Simulation summary

| formula | symmetry | functional | result |
|---|---|---|---|
| K₂Mg₂O₃ | P2₁/c | Boltzmann equation in r²SCAN | off-diagonal share of the lattice thermal conductivity at 300 K from r2SCAN Boltzmann transport 7.72 %; max-to-min anisotropy ratio of the phonon thermal conductivity at 300 K from r²SCAN BTE calculations 1.30; smallest eigenvalue of the κL tensor at 300 K (r2SCAN-BTE) 4.94 W/(m K); mean relative phonon linewidth at 300 K (BTE, r2SCAN) 1.80 %; average lattice thermal conductivity at 300 K (r2SCAN) 5.45 W/(m K) |
| B19 MgCd | - | r2SCAN | net magnetic moment μ 0.00 Bohr magnetons per atom |